Simulation summary

HSE06 predicts that BeSeO4 (I-4) has a calculated E_g^dir of 6.91 eV and a calculated band gap with SOC of 6.56 eV.
HSE06 gives Pb₄MgTeSe₄ (I4/m) a calculated E_g^dir of 1.51 eV.
HSE06 predicts that Rb₂PdSnTe₄ (I4/mcm) has a calculated E_g^dir of 1.78 eV and a calculated band gap with SOC of 1.57 eV.
HSE06 gives LiCu₄B₁₀C₁₀N₁₀I₅ (Pm) a calculated E_g^dir of 0.10 eV.
HSE06 gives LiBeP (P6₃mc) a calculated E_g^dir of 2.57 eV.
HSE06 gives AgMg₂InSe₄ (Cm) a calculated E_g^dir of 1.16 eV.
HSE06 predicts that Sr₂TeF₂ (I4/mmm) has a calculated E_g^dir of 3.47 eV.
HSE06 predicts that PbZrTiSnO₆ (R3m) has a calculated E_g^dir of 3.26 eV.
HSE06 predicts that MnGe₂O₆ (Pnnm) has a calculated E_g^dir of 2.91 eV and a calculated band gap with SOC of 2.91 eV.
HSE06 gives PbAs₂Te₄ (P2₁/m) a calculated E_g^dir of 0.94 eV.
HSE06 predicts that CsCu₃S₂ (P-3m1) has a calculated E_g^dir of 2.88 eV.
HSE06 predicts that Li2O (Pnma) has a calculated E_g^dir of 7.49 eV.